Calculated properties

At the r²SCAN+rVV10 level, a film of YPO4(100) (I41/amd) on YVO4(100) (I41/amd) shows a work of separation per unit area of 1.80 J/m2, a shortest interfacial contact distance of 2.24 Å and an interfacial dipole energy of 0.0546 eV.
According to r²SCAN+rVV10 with HSE06 band edges, a vertical CH/ZrSeS heterostructure of monolayers (remark: unreliable, as it has next to no gap; this method failed a lab check: barrier for holes) has a valence band offset (ZrSeS relative to CH) of -0.561 eV.
According to r²SCAN+rVV10, Fm-3m PbF2(110) on Pm-3m BaZrO3(110) has a work of separation per unit area of 1.53 J/m2, a shortest interfacial contact distance of 2.18 Å and an interfacial dipole energy of -0.350 eV.
At the HSE06 level, double perovskite Ba2YSbO6 (Fm-3m) shows a calculated minimum direct energy gap of 5.73 eV and a calculated Eg^SOC of 5.72 eV.
According to r²SCAN, a WGe2/Ge(110) Schottky junction has a specific interfacial energy of 1.02 J/m2.
According to r²SCAN+rVV10, a film of WC(10-11) (P-6m2) on Au(111) (Fm-3m), coincidence cell 2 has a work of separation per unit area of 3.43 J/m2, a shortest interfacial contact distance of 2.34 Å and a contact potential of -1.07 eV.
According to r²SCAN, Mn4Fe3Al (R-3m) has a bulk modulus of 73 GPa.
According to r²SCAN, Zr2MoIn (Fm-3m, #225) has a G-modulus of 37 GPa and a Young's modulus of 101 GPa.